4H-carborundum in P63mc, hexagonal, point defect Gd_Si, defects of charge -1 on quasi-cubic Si sites of the 4H lattice, mean over crystal directions, ignoring scattering by free carriers | PBEsol (partly with r2SCAN force constants) + T-matrix and Boltzmann transport (remark: the same calculation in r2SCAN missed its lab check on dopants that give free carriers; the defect's scattering is probably a little low; rough, as it's largely extrapolated to long waves; from a small supercell, whose images affect the defect strongly) | kL (300 K, defect conc. 1e21 cm⁻³): 34.7 W/mK